free-standing HfO2 slab (parent phase: tetragonal P42/nmc, orientation: (001), cation layers: 2), indexed on a 3.6 × 3.6 × 5.2 Å cell, with 2 H2O taken up on each face per 25 Å² cell
functional: LDA on r²SCAN+rVV10 geometries
remark: not checked against measurements
total energy of the corresponding bulk phase relative to the bulk m-phase (P21/c): 114.6 meV per cation